Ru2Co2Y2CaSrSi4 in P2221, #17 was studied in a learned potential, on slabs that it relaxed and DFT didn't, where its ⟨γ⟩_Wulff (MLIP-relaxed slabs, not DFT-relaxed) equals 0.91 J/m^2, its area fraction of the dominant facet family in the Wulff shape (MLIP-relaxed slabs, no DFT relaxation) equals 61 %, its equilibrium morphology flatness from MLFF-optimised slabs without DFT re-optimisation equals 3.31, its elongation of the Wulff polyhedron based on surface slabs relaxed by a machine-learned force field instead of DFT equals 1.01 and its equilibrium morphology sphericity (slabs optimised by ML potential, not by DFT) equals 0.73.